{"compound": "Pt₅NiGeSi₂", "space_group": "No. 8", "system": "neutral platinum vacancy (11-fold site), 27-atom supercell", "method": "HSE06", "density of states within about 0.4 eV of the Fermi energy [states/eV per atom]": 0.169}
{"compound": "SrMg₂F₆", "space_group": "No. 162", "system": "(112̄0) slab, thickness t = 10.5 Å", "method": "HSE12", "EA [eV]": 1.58}
{"compound": "Mg₃Sn₅O₈", "space_group": "No. 35", "system": "free-standing 2D crystal, 1L", "method": "HSE06+D3", "remark": "doubtful", "ionization energy [eV]": 5.51}
{"compound": "YScSe2", "space_group": "R3m", "system": "(11-20) surface, 7.6 Å film", "method": "PBEsol", "E_surf [J m-2]": 1.07}
{"compound": "Ca8Mg2In", "space_group": "Imm2", "system": "(100) surface, 8.2 Å film", "method": "r2SCAN", "WF [eV]": 2.99}
{"compound": "MgTi₂Mo", "space_group": "No. 123", "system": "(110) slab, thickness t = 11.4 Å", "method": "r2SCAN", "E_surf [J m-2]": 1.91}
{"compound": "Sc₅InAl₂", "space_group": "No. 140", "system": "neutral scandium vacancy (12-fold site), 32-atom supercell", "method": "WC", "density of states within about 0.4 eV of the Fermi energy [states/eV per atom]": 1.151}
{"compound": "BaSr8As6", "space_group": "R-3", "system": "neutral Ba-on-Sr antisite (12-fold site), 30-atom cell", "method": "PBEsol", "average outward displacement of the defect's nearest neighbors [Å]": 0.032, "maximum displacement of a host atom from its unrelaxed position [Å]": 0.054}
{"compound": "K₅AuI₄", "space_group": "No. 139", "method": "PBEsol", "formation enthalpy [eV atom⁻¹]": -1.30}
{"compound": "HgSnAs₂", "space_group": "No. 122", "system": "substitutional antimony on the tin site, site fraction 1/8", "method": "r2SCAN", "unit-cell edge length a [Å]": 6.173, "cell parameter along the c axis [Å]": 12.08, "⟨d⟩ from the doped site to its 4 NNs [Å]": 2.683, "relative variation of the volume per atom [%]": 0.797}
{"compound": "KMgSbCl6", "space_group": "P312", "system": "Ge substituting for Sb, 25% Ge", "method": "r²SCAN+rVV10", "total spin magnetic moment of the cell [μ_B]": 1, "maximum local spin moment [μ_B]": 0.292}
{"compound": "CaNiSi₂", "space_group": "No. 15", "system": "substitutional arsenic on the silicon site (4-fold site), site fraction 1/16", "method": "vdW-DF2", "remark": "doubtful: it includes the strain energy of another functional's geometry", "substitution energy [eV]": 0.14}